{"formula": "β-Si3N4(0001) with a mixed termination of 6.0 NH and 6.0 F per nm²", "case": "etch step (*N)2SiF2 + H(g) → (*N)SiF2• + *NH (H• breaking the Si-N back bond, from the N side; once the site has reacted with 1 HF; the site also has a dative bond to *NH2), lateral cell size: 1.50 nm²", "xc": "HSE06-D3(BJ)//r2SCAN+rVV10", "remark": "not checked against measurements", "E_ads = E(surface + reactant) − E(surface) − E(reactant) [eV]": -0.03, "reaction energy from separated reactants to product at the most favorable site found [eV]": 0.04}
{"formula": "otherwise H-covered Ge(110)", "case": "reaction Si2Cl6(g) → Si2Cl5* + Cl* (dissociative adsorption) at two bonded surface atoms (bare Ge and bare Ge), 1.36 nm² cell", "xc": "rev-vdW-DF2//r2SCAN+rVV10", "remark": "not checked against measurements", "adsorption energy before reaction, E(adsorbed) − E(separated) [eV]": -0.42, "ΔE_rxn from the separated reactants to the product [eV]": -1.13}
{"formula": "hydroxylated α-cristobalite SiO2(101) with 4.9 single silanols per nm²", "case": "reaction O-Mn(C5H5)* + H2S → O-Mn(SH)* + CpH (co-reactant's ligand exchange; following O-H* + MnCp2 → O-Mn(C5H5)* + CpH; the grafted Mn is bonded to one O and one OH of the surface), 1.63 nm² simulation cell", "xc": "ωB97M-V//r2SCAN+rVV10", "remark": "not checked against measurements; the reference surface isn't in its lowest form; the reference surface relaxed to a lower form", "adsorption energy before reaction, E(adsorbed) − E(separated) [eV]": -0.53, "overall reaction energy, from separated reactants to separated products [eV]": -0.06, "product-complex energy relative to the separated reactants (products adsorbed, not yet desorbed) [eV]": -0.87, "energy cost of desorbing the gaseous product from the surface [eV]": 0.81}
{"formula": "Al2O3(1-102) (α phase, clean surface)", "case": "etch step *AlF2 + HF(g) → *AlF2-F + H (on 1 O), where F is shared with Al (HF splitting its H-F bond; once the site has reacted with 2 HF), lateral cell size: 1.22 nm²", "xc": "rev-vdW-DF2//r2SCAN+rVV10", "remark": "not checked against measurements", "E_ads = E(surface + reactant) − E(surface) − E(reactant) [eV]": -0.86, "reaction energy ΔEr (product relative to isolated reactants) [eV]": -1.83, "energy change for the same dissociation from isolated reactants to the lowest-energy product found, in any bonding arrangement [eV]": -2.05}
{"formula": "Si0.5Ge0.5(100) with coadsorbed OH (on every dimer Si) and H (on every dimer Ge) in an alternating-side pattern along the row", "case": "etch step (*Ge)2(*GeH)Si(OH) + H2O(g) → (*Ge)2Si(OH)2 + *GeH2 (H2O breaking the Si-Ge dimer bond), at the Si atom initially bonded to one O (1.66 Å) and three Ge (2.39, 2.39, 2.46 Å), 2.46 Å bond cleaved, 1.22 nm² surface cell", "xc": "RPBE//r2SCAN+rVV10", "remark": "not checked against measurements; one random arrangement of the alloy", "E_ads = E(surface + reactant) − E(surface) − E(reactant) [eV]": -0.28, "reaction energy ΔEr (product relative to isolated reactants) [eV]": -0.27, "reaction energy from separated reactants to product at the most favorable site found [eV]": -0.36}
{"formula": "H-terminated Si(100)-(2×1) with one H per dimer atom", "case": "reaction Si-H* + Al(iBu)3 → Si-Al(iBu)2* + isobutane (ligand exchange on a hydrogen-ended surface), computational cell spanning 1.18 nm^2", "xc": "rev-vdW-DF2//r2SCAN+rVV10", "remark": "not checked against measurements", "E(pre-reaction complex) − E(surface) − E(gas-phase reactant) [eV]": -0.86, "energy of the separated products relative to the separated reactants [eV]": -1.04, "reaction energy ΔE from non-interacting reactants to adsorbed products, desorption not included [eV]": -1.33, "ΔE for desorption of the volatile product [eV]": 0.29}
{"formula": "amorphous HfO2 with 6.7 OH groups per square nanometer", "case": "reaction O-H* + TaCl5 → O-TaCl4* + HCl (first ligand exchange), 1.19 nm² simulation cell", "xc": "RPBE//r2SCAN+rVV10", "remark": "not checked against measurements; one patch of a glass that a learned potential made; other bonds change too", "adsorption energy before reaction, E(adsorbed) − E(separated) [eV]": -0.40}
{"formula": "GaF3(01-12) at its fivefold site", "case": "ligand transfer F* + GeCl4 → Cl* + GeFCl3, which hands Cl to a top Ga atom (originally bonded to 5 F), 2.01 nm² cell", "xc": "HSE06-D3(BJ)//r2SCAN+rVV10", "remark": "not checked against measurements", "E_ads of the reactant prior to reaction (more negative = stronger binding) [eV]": -0.68, "final-state energy before desorption, relative to the separated reactants [eV]": -0.59}